Computed values

At the B3LYP-D4/C-PCM level, the fifth transition state in the aqueous cleavage of the Si-N bond of Si(OH)-NH at a corner of the cage Si4(NH)6, whose other corners bear H (a cluster model of silicon nitride) by water (helped by H3PO4) (3 further explicit waters, etchant at 1 mol/L, associative path; at this point: Si-O breaks) (remark: the vibrations don't confirm a saddle) shows a Si–N(leaving group) distance of 2.022 Å and an imaginary frequency magnitude of 15 cm-1.
According to B3LYP-D4/C-PCM, TS1 of Si-N scission by HF(aq) (silicon nitride modeled as the cluster Si(NHSiH3)(NH2)2-NH2) (3 further explicit waters, etchant at 1 mol/L, associative path; at this point: Si-F forms) has a Si–N(leaving group) distance of 1.871 Å, an imaginary frequency magnitude of 119 cm-1, a bond-forming Si–F distance of 2.351 Å and an angle θ between the incipient bond and the bond to the leaving group (LG) of 74 deg.
At the B3LYP-D4/C-PCM level, the transition state of the second step of aqueous silicon–nitrogen bond cleavage by HF2⁻ in the silicon nitride model compound Si(NH2)(OH)2–N(SiH3)2 (3 further explicit waters, etchant at 1 mol/L, associative path; at this point: Si-F forms) shows a Si–N(leaving group) distance of 1.776 Å, an imaginary frequency magnitude of 107 cm-1, a bond-forming Si–F distance of 2.515 Å and an angle θ between the incipient bond and the bond to the leaving group (LG) of 169 deg.
According to B3LYP-D4/C-PCM, the first transition state in the aqueous cleavage of the Si-N bond of Si(NHSiH3)3-NH2 (a cluster model of silicon nitride) by H2O2 (keeping its O-O bond) (3 further explicit waters, etchant at 1 mol/L, associative path; at this point: Si-O forms) has a Si–N(leaving group) distance of 1.840 Å, an imaginary frequency magnitude of 68 cm-1, a bond-forming Si–O distance of 2.511 Å and an angle θ between the incipient bond and the bond to the leaving group (LG) of 75 deg.
According to B3LYP-D4/C-PCM, the first intermediate in the aqueous cleavage of the Si-N bond of Si(NHSiH3)(OSiH3)(OH)-NHSiH3 (a cluster model of silicon oxynitride) by water (3 further explicit waters, in pure water, associative path; at this point: adduct) has a Si–N(leaving group) distance of 1.792 Å.
At the ωB97X-D3(BJ) level, the gas-phase ligand exchange SiH3N(CH3)2 + Al(N(CH3)2)3 → SiH2(N(CH3)2)2 + AlH(N(CH3)2)2 shows a r_Si–N (new bond in product 1) of 1.71 Å, a Si-N Mayer BO (bond formed, product 1) of 1.12, a Hirshfeld stockholder charge on the first product's silicon atom of 0.38 e, a length of the newly formed Al–H bond in the second product of 1.58 Å, a Mayer bond order of the new Al-H bond in the second product of 0.98 and a Hirshfeld partial charge q(Al) in the second product of 0.53 e.
At the B3LYP-D4/C-PCM level, the first transition state in the aqueous cleavage of the Si-N bond of Si(NH2)2(OH)-NHSiH3 (a cluster model of silicon nitride) by HO2⁻ (keeping its O-O bond) (3 further explicit waters, etchant at 1 mol/L, associative path; at this point: Si-O forms) shows a Si–N(leaving group) distance of 1.728 Å, an imaginary frequency magnitude of 131 cm-1, a bond-forming Si–O distance of 2.489 Å and an angle θ between the incipient bond and the bond to the leaving group (LG) of 85 deg.
According to B3LYP-D4/C-PCM, the second transition state in the aqueous cleavage of the Si-N bond of Si(OSi(OH)3)(OH)2-NHSiH3 (a cluster model of nitride with silica on it) by water (3 further explicit waters, in pure water, associative path; at this point: 2 H transfers) has a Si–N(leaving group) distance of 1.961 Å and an imaginary frequency magnitude of 658 cm-1.
According to B3LYP-D4/C-PCM, the first transition state along the H2SO4-mediated Si–N hydrolysis pathway of an aqueous Si(NH2)3-NH2 cluster representing Si3N4 (3 further explicit waters, etchant at 1 mol/L, its parts already together, associative path; at this point: Si-O forms) has a Si–N(leaving group) distance of 1.828 Å, an imaginary frequency magnitude of 59 cm-1, a bond-forming Si–O distance of 2.867 Å and an angle θ between the incipient bond and the bond to the leaving group (LG) of 166 deg.
At the B3LYP-D4/C-PCM level, the fourth intermediate in the aqueous cleavage of the Si-N bond of SiF3-N(SiH3)2 (a cluster model of silicon nitride) by H2SO4 (3 further explicit waters, etchant at 1 mol/L, its parts already together, associative path; at this point: adduct) shows a Si–N(leaving group) distance of 1.977 Å.
According to ωB97X-D3(BJ), the transition state of the gas-phase reaction Si(CH3)2(N(CH3)2)2 + cyclo[CH2SiH2CH2SiH2] → Si(CH3)2(N(CH3)2)(CH2SiH2CH2SiH2N(CH3)2) (singlet path; second reactant: a molecular model of a carbosilane ring of two Si; surface modeled: a low-k organosilicate) has a length of the breaking Si–N bond of 1.94 Å, a breaking-bond Si-N MBO of 0.65, a length of the breaking Si–C bond of 2.61 Å, a breaking-bond Si-C MBO of 0.26, a r(Si–C) for the bond being formed of 2.52 Å and a Mayer bond order of the forming Si-C bond of 0.42.
At the B3LYP-D4/C-PCM level, the third transition state in the aqueous cleavage of the Si-N bond of Si(NHSiH3)2F-NHSiH3 (a cluster model of silicon nitride) by H3PO4 (3 further explicit waters, etchant at 1 mol/L, associative path; at this point: Si-N breaks) shows a Si–N(leaving group) distance of 3.254 Å and an imaginary frequency magnitude of 40 cm-1.
At the B3LYP-D4/C-PCM level, the third intermediate in the aqueous cleavage of the Si-N bond of SiF3-N(SiH3)2 (a cluster model of silicon nitride) by H2SO4 (3 further explicit waters, etchant at 1 mol/L, its parts already together, associative path; at this point: adduct) shows a Si–N(leaving group) distance of 1.967 Å, a length of the new Si-O bond of 1.657 Å and an angle subtended at the central atom by the added group and the leaving group of 88 deg.
At the ωB97X-D3(BJ) level, the reactant complex of the gas-phase ligand exchange SiH(N(CH3)2)3 + AlH3 → SiH2(N(CH3)2)2 + AlH2(N(CH3)2) (singlet spin state) shows a scissile Si–N bond distance of 1.82 Å, a bond order (Mayer) of the Si–N bond broken on going from reactants to products of 0.84, a scissile Al–H bond distance of 1.60 Å, a bond order (Mayer) of the Al–H bond broken on going from reactants to products of 0.92, a silicon–hydrogen distance for the bond that the reaction forms of 3.43 Å and a Si-H MBO (bond formed on reaction) of 0.02.
According to ωB97X-D3(BJ), gaseous Si(NEtMe)(OMe)2⁻ (singlet, anion of: (ethylmethylamido)dimethoxosilicon) has a distance between the silicon and nitrogen atoms of 1.791 Å, a min. Si-O distance (centre to ligand) of 1.743 Å, a longest centre–ligand distance r_max(Si–O) of 1.757 Å, a narrowest N–Si–O angle of 98 deg, a largest ∠N–Si–O of 99 deg and an O-Si-O bond angle of 94 deg.
According to B3LYP-D4/C-PCM, the intermediate in the aqueous cleavage of the Si-N bond of Si(OH)3-N(SiH3)2 (a cluster model of silicon nitride) by NH3 (3 further explicit waters, etchant at 1 mol/L, associative path; at this point: adduct) has a Si–N(leaving group) distance of 2.136 Å.
According to B3LYP-D4/C-PCM, the first transition state in the aqueous cleavage of the Si-N bond of Si(OPO(OH)2)(OH)2-NHSiH3 (a cluster model of nitride in phosphoric acid) by HF2⁻ (3 further explicit waters, etchant at 1 mol/L, associative path; at this point: Si-F forms and H transfer) has a Si–N(leaving group) distance of 1.704 Å, an imaginary frequency magnitude of 136 cm-1, a bond-forming Si–F distance of 2.306 Å and an angle θ between the incipient bond and the bond to the leaving group (LG) of 81 deg.
According to B3LYP-D4/C-PCM, the first transition state in the aqueous cleavage of the Si-N bond of Si(NH2)3-NH2 (a cluster model of silicon nitride) by HF with H3PO4 (3 further explicit waters, etchant at 1 mol/L, its parts already together, associative path; at this point: Si-F forms) has a Si–N(leaving group) distance of 1.833 Å, an imaginary frequency magnitude of 142 cm-1, a bond-forming Si–F distance of 2.398 Å and an angle θ between the incipient bond and the bond to the leaving group (LG) of 73 deg.
According to B3LYP-D4/C-PCM, the second transition state in the aqueous cleavage of the Si-N bond of Si(OH)3-NHSi(OH)3 (a cluster model of silicon nitride) by HF2⁻ (3 further explicit waters, etchant at 1 mol/L, associative path; at this point: Si-N breaks) has a Si–N(leaving group) distance of 2.393 Å and an imaginary frequency magnitude of 142 cm-1.
At the B3LYP-D4/C-PCM level, the fourth transition state in the aqueous cleavage of the Si-N bond of Si(NH2)3-NH2 (a cluster model of silicon nitride) by HF with H3O⁺ (3 further explicit waters, etchant at 1 mol/L, its parts already together, associative path; at this point: Si-F forms) shows a Si–N(leaving group) distance of 1.714 Å, an imaginary frequency magnitude of 143 cm-1, a bond-forming Si–F distance of 2.462 Å and an angle θ between the incipient bond and the bond to the leaving group (LG) of 175 deg.
At the B3LYP-D4/C-PCM level, the third intermediate in the aqueous cleavage of the Si-N bond of SiF3-NHSiH3 (a cluster model of silicon nitride) by H2F3⁻ (3 further explicit waters, etchant at 1 mol/L, associative path; at this point: adduct) shows a Si–N(leaving group) distance of 1.967 Å, a length of the new Si-O bond of 1.845 Å and an angle subtended at the central atom by the added group and the leaving group of 90 deg.
According to B3LYP-D4/C-PCM, the third transition state in the aqueous cleavage of the Si-N bond of Si(NH2)2F-NHSiH3 (a cluster model of silicon nitride) by F⁻ (6 further explicit waters, etchant at 1 mol/L, associative path; at this point: H transfer) has a Si–N(leaving group) distance of 1.771 Å and an imaginary frequency magnitude of 174 cm-1.
According to B3LYP-D4/C-PCM, the first transition state in the aqueous cleavage of the Si-N bond of Si(OH)2F-NHSiH3 (a cluster model of silicon nitride) by acid hydrolysis with H3O⁺ (3 further explicit waters, etchant at 1 mol/L, associative path; at this point: Si-O forms) has a Si–N(leaving group) distance of 1.862 Å, an imaginary frequency magnitude of 116 cm-1, a bond-forming Si–O distance of 2.388 Å and an angle θ between the incipient bond and the bond to the leaving group (LG) of 175 deg.
According to B3LYP-D4/C-PCM, the first intermediate in the aqueous cleavage of the Si-N bond of Si(NH2)2F-NHSiH3 (a cluster model of silicon nitride) by F⁻ (2 further explicit waters, etchant at 1 mol/L, associative path; at this point: adduct) has a Si–N(leaving group) distance of 1.758 Å, a length of the new Si-O bond of 1.846 Å and an angle subtended at the central atom by the added group and the leaving group of 89 deg.
At the B3LYP-D4/C-PCM level, the first transition state in the aqueous cleavage of the Si-N bond of Si(NHSiH3)3-NH2 (a cluster model of silicon nitride) by NH2OH (by its O) (3 further explicit waters, etchant at 1 mol/L, associative path; at this point: Si-O forms) shows a Si–N(leaving group) distance of 1.832 Å, an imaginary frequency magnitude of 87 cm-1, a bond-forming Si–O distance of 2.586 Å and an angle θ between the incipient bond and the bond to the leaving group (LG) of 73 deg.
According to B3LYP-D4/C-PCM, the transition state of the second step of aqueous silicon–nitrogen bond cleavage by HCl in the silicon nitride model compound Si(NH2)2F–NHSiH3 (3 further explicit waters, etchant at 1 mol/L, its parts already together, associative path; at this point: H transfer) has a Si–N(leaving group) distance of 1.715 Å and an imaginary frequency magnitude of 513 cm-1.
According to ωB97X-D3(BJ), the transition state of the gas-phase reaction Si(CH3)3(NHSi(CH3)3) + Si(NH2)4 → Si(CH3)3(NH2) + Si(CH3)3(NHSi(NH2)3) (singlet path; second reactant: a molecular model of an amino group; surface modeled: silicon nitride) has a Si-N distance (shorter breaking bond) of 1.83 Å, a Si-N Mayer bond order (shorter breaking bond) of 0.81, a Si-N distance (longer breaking bond) of 1.86 Å, a Si-N Mayer bond order (longer breaking bond) of 0.93, a Si-N distance (shorter forming bond) of 2.01 Å and a Si-N Mayer bond order (shorter forming bond) of 0.58.
At the B3LYP-D4/C-PCM level, TS1 of aqueous Si-N scission by NH2O⁻ (silicon nitride modeled as the cluster Si(NHSiH3)3-NH2) (3 further explicit waters, etchant at 1 mol/L, associative path; at this point: Si-O forms) shows a Si–N(leaving group) distance of 1.735 Å, an imaginary frequency magnitude of 107 cm-1, a bond-forming Si–O distance of 2.535 Å and an angle θ between the incipient bond and the bond to the leaving group (LG) of 80 deg.
At the B3LYP-D4/C-PCM level, the first intermediate in the aqueous cleavage of the Si-N bond of SiH2(NH2)-NHSiH3 (a cluster model of hydrogen-rich nitride or polysilazane) by water (helped by H3PO4) (3 further explicit waters, etchant at 1 mol/L, associative path; at this point: adduct) shows a Si–N(leaving group) distance of 1.732 Å, a length of the new Si-O bond of 1.853 Å and an angle subtended at the central atom by the added group and the leaving group of 91 deg.
At the B3LYP-D4/C-PCM level, the second transition state in the aqueous cleavage of the Si-N bond of Si(OH)3-NHSiH3 (a cluster model of silicon nitride) by H3PO4 with H3O⁺ (3 further explicit waters, etchant at 1 mol/L, its parts already together, associative path; at this point: Si-N breaks) shows a Si–N(leaving group) distance of 2.550 Å and an imaginary frequency magnitude of 118 cm-1.
At the B3LYP-D4/C-PCM level, the first transition state in the aqueous cleavage of the Si-N bond of Si(OSiH3)2(NH2)-NHSiH3 (a cluster model of silicon oxynitride) by HF with H3O⁺ (3 further explicit waters, etchant at 1 mol/L, its parts already together, associative path; at this point: Si-F forms and 2 H transfers) shows a Si–N(leaving group) distance of 1.687 Å, an imaginary frequency magnitude of 117 cm-1, a bond-forming Si–F distance of 2.457 Å and an angle θ between the incipient bond and the bond to the leaving group (LG) of 79 deg.
According to B3LYP-D4/C-PCM, the fourth transition state in the aqueous cleavage of the Si-N bond of Si(NH2)2F-NH2 (a cluster model of silicon nitride) by H3PO4 (3 further explicit waters, etchant at 1 mol/L, associative path; at this point: H transfer) has a Si–N(leaving group) distance of 1.911 Å and an imaginary frequency magnitude of 510 cm-1.